Simulation summary

With r2SCAN, we obtain for NaSr3TaS6 in R-3c an electric field gradient V_zz at S of 2.44 ×10²¹ V/m², an EFG asymmetry parameter η at the S site of 0.45, an unsigned quadrupole coupling constant (QCC) of S of 4.10 MHz and a highest-frequency S NQR line of 2.12 MHz.

Calculations on Y2FePtC in P4/mmm with r2SCAN yield a 2p-projected electron count per C site in the occupied bands of 3.5 and a mean energy of the filled carbon 2p states measured from the Fermi level of -2.93 eV.